DFT results

- (100)-oriented BaAg$_{2}$GeS$_{4}$ surface (space group I222, #23), film thickness 10.0 Å: PBEsol (remark: doubtful: a label or description may not fit the structure that was computed) ionization potential 5.1 eV
- (001)-oriented PoSe$_{3}$ surface (space group Im$\bar{3}$m, #229), film thickness 11.7 Å: HSE06 (remark: doubtful: it includes the strain energy of another functional's geometry) surface energy 0.0 J/m²
- Zr$_{2}$Ti$_{5}$NiSi$_{8}$ (space group Pm, #6), neutral Si monovacancy (site 3 of 8), 32-site supercell, all Δμ = 0 relative to the elemental phases: GAM (remark: doubtful: it includes the strain energy of another functional's geometry) formation energy 3.2 eV
- La4PdAg3 (space group P4/mmm), (110) surface, 7.9 Å film: r²SCAN mean distance to the nearest neighbour 3.132 Å, distance between the film's outermost nuclei 5.451 Å, shortest distance between two atoms 2.921 Å
- (11$\bar{2}$0)-oriented V$_{2}$CS surface (space group R$\bar{3}$m, #166), film thickness 4.6 Å: PBEsol work function 4.3 eV
- TaW (space group R3, #146): PBEsol volume 17 Å³ per atom
- HfTaV$_{2}$Ge$_{2}$ (space group P4mm, #99), neutral Hf antisite on the vanadium site, 24-site supercell, all Δμ = 0 relative to the elemental phases: PBEsol formation energy 0.6 eV
- CaY$_{2}$O$_{4}$ (space group Fd$\bar{3}$m, #227): r²SCAN formation energy -3.7 eV per atom
- (100)-oriented CdHg$_{2}$S$_{3}$ surface (space group I$\bar{4}$m2, #119), film thickness 4.1 Å: HISS+SOC ionization potential 6.5 eV
- Ti$_{2}$Ru$_{3}$Ni$_{2}$Al$_{3}$ (space group P4mm, #99): vdW-DF3-opt1 density of states within about 0.4 eV of the Fermi level 0.416 states/eV per atom
- Pt$_{2}$Te$_{3}$ (space group C2/m, #12), Mg atom occupying a Pt lattice site (next to 3 Pt and 3 Te), substitution level 1/12: vdW-DF-cx (remark: doubtful: it includes the strain energy of another functional's geometry) substitution energy 0.0 eV
- (10$\bar{1}$1)-oriented Pt$_{3}$Te$_{2}$ surface (space group R32, #155), film thickness 14.1 Å: SCAN+rVV10 work function 4.6 eV
- KCu$_{2}$TaSe$_{4}$ (space group Pm, #6), neutral Ar interstitial, 32-site supercell, all Δμ = 0 relative to the elemental phases: PBEsol formation energy 1.1 eV
- Ta$_{2}$NbVO$_{10}$ (space group P$\bar{4}$m2, #115): HSE06 volume 14 Å³ per atom
- Ca$_{5}$MnSe$_{6}$ (space group C2/m, #12), neutral interstitial Se, simulation box of 36 atoms: r²SCAN largest shift of a host atom 1.625 Å
- (10$\bar{1}$0)-oriented Zr$_{6}$CuTe$_{2}$ surface (space group P$\bar{6}$2m, #189), film thickness 19.7 Å: r2SCAN+SOC density of states within about 0.2 eV of the Fermi level 0.927 states/eV per atom
- Cd$_{4}$FeOSe$_{4}$ (space group I$\bar{4}$, #82): CHGNet 0.3.0 (machine-learned potential) bulk modulus 50 GPa
- (010)-oriented GdFeC$_{2}$ surface (space group Amm2, #38), film thickness 13.5 Å: PBEsol+DMFT (remark: 4f levels left out) calculated band gap 0.0 eV
- Mn$_{6}$BGe$_{2}$ (space group P31m, #157), neutral Mn antisite on the Ge site, simulation box of 27 atoms: HSE06 density of states within about 0.4 eV of the Fermi level 0.329 states/eV per atom, spin polarisation near the Fermi level -51.81 %, net spin moment of the cell 66.48 μB, largest spin moment on one atom 4.038 μB
- (100)-oriented Gd$_{2}$BiO$_{2}$ surface (space group I4/mmm, #139), film thickness 5.8 Å: HSE06 calculated band gap 0.0 eV
- B$_{2}$Al$_{8}$P$_{2}$Sb$_{7}$As (space group Pm, #6): MACE-MPA-0 (machine-learned potential) volume 25 Å³ per atom
- Au$_{5}$Ag$_{2}$Cu (space group I4/mmm, #139): PBEsol bulk modulus 158 GPa
- SnSTe (space group C2, #5), neutral O interstitial, simulation box of 36 atoms: mBEEF calculated widest gap near the Fermi level 1.443 eV, calculated gap between filled and empty levels 1.443 eV
- Sr$_{5}$As$_{3}$ (space group P6$_{3}$/mcm, #193), Zr atom occupying a Sr lattice site (14-fold site), substitution level 1/30: r2SCAN+SOC density of states within about 0.4 eV of the Fermi level 0.338 states/eV per atom